First-principles data

[r²SCAN] tetragonal In3AuTi4 (space group P4/mmm): average volume per atom = 18.4 Å^3/atom
[r2SCAN+SOC] monoclinic Sc4SbBi3 (space group P2/c): average volume per atom = 26.6 Å^3/atom
[PBEsol] orthorhombic Ni4Zr3SiGe3 (space group Imm2): average volume per atom = 14.6 Å^3/atom
[PET-OMat-S (machine-learned potential)] tetragonal SnAu4 (space group I4/m): average volume per atom = 19.2 Å^3/atom
[r2SCAN+rVV10] orthorhombic FeZrH (space group Pmma) (remark: doubtful: the cells may be in different spin or electronic states, so their differences needn't come from the stated change): average volume per atom = 11.6 Å^3/atom
[r²SCAN] monoclinic Nb2Ta2Ti (space group C2/m): average volume per atom = 17.8 Å^3/atom
[PET-MAD-S 1.6 (machine-learned potential)] monoclinic Hg2Cd4Se5Te (space group Cm): average volume per atom = 30.1 Å^3/atom
[r²SCAN] tetragonal Au4Pt (space group I4/m): average volume per atom = 17.0 Å^3/atom